Calculated properties

O9 Sr2 V3 (Cc) by hybrid DFT (HSE06) => computed least direct gap 3.15 eV